Simulation summary

## NiCoPdIrSi<sub>2</sub> (Pmm2, No. 25)
HSE12 results
N(E) within ~0.4 eV of E<sub>F</sub>: 0.372 states/eV per atom
mixing energy relative to IrPdNi<sub>2</sub>Si<sub>2</sub> and IrPdCo<sub>2</sub>Si<sub>2</sub> in the P4mm structure: 174.5 meV/atom

## Al<sub>3</sub>Au<sub>2</sub>Y (P6/mmm, No. 191), neutral missing Al atom (v<sub>Al</sub>), 54 atoms per supercell
DFT (PBEsol) results
N(E) within ~0.4 eV of E<sub>F</sub>: 0.307 states/eV per atom